Compound, Symmetry, Method, Result
PtSrZn, P63/mmc, r2SCAN, formation energy -0.8 eV/atom
Y(HCO2)3, R3m, r²SCAN with spin–orbit coupling, valence-band spin splitting Δ_v 0.00 meV; conduction band spin-splitting energy 0.00 meV
CrNi3S2Se2, Cmm2, r2SCAN, 3p-projected electron count per S site in the occupied bands 4.5; S 3p-band center vs. E_F (occupied states) -4.81 eV
Te5Ti, Cm, r²SCAN shifted to the HSE06 gap with spin–orbit coupling, calculated E_onset − E_g 0.21 eV; absorption threshold for vertical transitions at α = 10 μm⁻¹ 0.74 eV; optical absorption coefficient for vertical transitions at a wavelength of 589 nm 62 per μm; η_max of an ideal 0.5 μm thick solar cell (direct transitions only) 2.7 %
Cl14FeZr6, Cmce, r²SCAN+rVV10, electron effective mass along the b axis 16 m_0; effective electron mass in the a direction 30 m_0; m_e*[001] 32 m_0
Ga3MgZn2, R-3m, r2SCAN, average atomic basin volume of magnesium from Bader analysis 6.8 Å^3; average atomic basin volume of zinc from Bader analysis 15.6 Å^3; average atomic basin volume of gallium from Bader analysis 22.1 Å^3
InPtSn, F-43m, r2SCAN, shear modulus G 33.7 GPa; Young modulus 91.7 GPa; lateral contraction ratio ν 0.36; density 10.7 g/cc; bulk modulus (K) 108 GPa; elastic anisotropy (universal index) 0.00
AgF12Nb2, P-1, r²SCAN+rVV10, 4d-projected electron count per Ag site in the occupied bands 9.2; occupied Ag 4d band centre relative to the VBM -1.92 eV; 4d-projected electron count per Nb site in the occupied bands 2.2; occupied Nb 4d band centre relative to the VBM -4.37 eV; 2p-projected electron count per F site in the occupied bands 5.5; occupied F 2p band centre relative to the VBM -2.91 eV
O4PdSr2, Pbam, HSE06, calculated band-gap energy 2.2 eV
In3N3Sc4V2, C2/c, r2SCAN, 3d-projected electron count per Sc site in the occupied bands 1.7; Sc 3d-band center vs. E_F (occupied states) -2.70 eV; 3d-projected electron count per V site in the occupied bands 3.7; V 3d-band center vs. E_F (occupied states) -1.82 eV; 5s-projected electron count per In site in the occupied bands 1.2; In 5s-band center vs. E_F (occupied states) -5.52 eV
La2S4Yb, I-42d, r2SCAN, 5d-projected electron count per La site in the occupied bands 1.8; 4f-projected electron count per La site in the occupied bands 0.2; occupied La 4f band centre relative to the VBM -3.27 eV; 5d-projected electron count per Yb site in the occupied bands 1.4; 4f-projected electron count per Yb site in the occupied bands 13.8; occupied Yb 4f band centre relative to the VBM -0.07 eV
L21 CuNi2Sb, -, r2SCAN, formation energy -0.1 eV/atom
Al2FeHf, Pnma, r2SCAN, magnetic moment per atom 0.0 μB per atom
U4FeGa12, Im-3m, r2SCAN, U 6d projected DOS at the Fermi level (states/eV per U atom) 0.31; U 5f projected DOS at the Fermi level (states/eV per U atom) 0.73; Fe 3d projected DOS at the Fermi level (states/eV per Fe atom) 0.96; Ga 4s projected DOS at the Fermi level (states/eV per Ga atom) 0.019; Ga 4p projected DOS at the Fermi level (states/eV per Ga atom) 0.13
CrMn2SSe3, Cm, r2SCAN, unsigned quadrupole coupling constant (QCC) of S 5.89 MHz; max. NQR freq. (S) 3.07 MHz
Ir2Mg8Sn, Immm, r2SCAN, plasma frequency 3.81 eV; r.m.s. Fermi speed 5.86 ×10⁵ m/s; ρλ 21.1 ×10⁻¹⁶ Ω m²; minimum plasma frequency 3.02 eV; ħω_p (max) 4.27 eV; resistivity–mean free path product along the best axis 16.2 ×10⁻¹⁶ Ω m²